Calculated properties

Calculations on a surface Hf atom (bonded to 3 O and 4 F, and to O of the adsorbate; 2.1 Å below the adsorbate-free surface's top heavy atom) beside intact adsorbed CF3COOH on HfO2(-111) (monoclinic, fluorinated, F coverage 18.3 nm⁻²) (coverage 0.76 per nm²) with r2SCAN+rVV10 (remark: the surface is metastable, as it has a lower form; a bond of the surface opens) yield a shortest bond length Hf-O of 1.96 Å, a longest bond length Hf-O of 2.29 Å, a shortest bond length Hf-F of 2.05 Å, a longest bond length Hf-F of 2.39 Å and a bond length Hf-O (to the adsorbate) of 2.24 Å.